When a thin (010)-oriented layer of Sc2Ni2Zn (about 8 Å thick (on the ordered crystal's own axes), with Ir for the outermost Ni) is calculated with GGA-PBEsol, the mean distance to the nearest neighbour is 2.450 Å, the height between the outermost atoms is 7.122 Å and the distance from a replaced site to the nearest atom of the rest of the film is 2.294 Å.
We ran r²SCAN on the (001) face of triclinic Rh2Pd13 [No. 2] (7.6 Å film) and found that its mean distance to the nearest neighbour is 2.642 Å, its distance between the film's outermost nuclei is 6.663 Å and its shortest distance between two atoms is 2.586 Å.
When the (101) face of tetragonal Zr2MoGe2 [No. 127] (9.9 Å film) is calculated with r²SCAN, the mean distance to the nearest neighbour is 2.612 Å, the distance between the film's outermost nuclei is 9.309 Å and the shortest distance between two atoms is 2.488 Å.
We ran r²SCAN on the (110) face of tetragonal MgZr4Rh5 [No. 123] (9.2 Å film) and found that its mean distance to the nearest neighbour is 2.691 Å, its distance between the film's outermost nuclei is 7.123 Å and its shortest distance between two atoms is 2.530 Å.